DFT results

Ta2Nb2ZrMoN6 in P-6 | DFT-LDA | volume 11 Å³ per atom